DFT results

When one impact of a neutral 25 eV Xe atom on (100)-oriented Si0.5Ge0.5 (2×1 surface reconstruction, termination of 1 Cl/dimer atom) (along the normal, straight-in line passing 0.53 Å from Cl (z = +2.0 Å) and 1.22 Å from Ge (z = 0), z from the top, slab at 0 K) is calculated with r²SCAN molecular dynamics (remark: the slab is thin for this impact; one trajectory, not a mean), the maximum depth d_max of Xe below the topmost host atom (negative above it) is -1.03 Å.